Fr2AgInCl6 in Fm-3m, O substituting for Cl, 1 in 24 by r2SCAN+D3(BJ)-ATM => substitutional energy 2.56 eV
Au3In3Sb in R-3, Cd incorporated on the In sublattice, 1/12 substitution by vdW-DF-C09 (remark: doubtful: it includes the strain energy of another functional's geometry) => substitutional energy 0.11 eV